## dicalcium silicide (Ca₂Si) [Fm3̄m], temperature: 600 K
r2SCAN results
cubic anharmonic force as a percentage of the harmonic force at classical thermal displacements: 26
% of heat-carrying phonon scattering from 4ph processes: 10
percentage of lattice thermal conductivity from wave-like tunnelling: 5

## Bi₂Ca₃Te₆ [R3̄m]
r²SCAN+rVV10 results
remark: without LO-TO splitting
highest Γ-point phonon frequency: 228 cm^-1

## Ga₂BaO₃S [Imm2], temperature: 300 K
r2SCAN results
phonon frequency at which cumulative κ_lat reaches 50% of the total: 44 cm^-1
phonon frequency at which cumulative κ_lat reaches 90% of the total: 222 cm^-1

## In3Al5O12 [Ia-3d], at 600 K
r2SCAN results
cubic anharmonic force as a percentage of the harmonic force at classical thermal displacements: 18
% of heat-carrying phonon scattering from 4ph processes: 17
percentage of lattice thermal conductivity from wave-like tunnelling: 65